Calculated properties

the Fe-Pt-Mn-Ni compound Fe7PtMnNi5 in P4mm was studied in MACE-MPA-0 (machine-learned potential), where its volume equals 11.8 Å³ per atom. Pb2LaTaO6 in R-3 was studied in PW91, where its volume equals 15.9 Å³ per atom. Within PET-OMAD-S (machine-learned potential), Al2As2InP in I-4m2 (external pressure of 2 GPa) is found to have a volume of 23.0 Å³ per atom. Within LDA, SSeW in R3m (external pressure of 1 GPa) is found to have a volume of 17.9 Å³ per atom.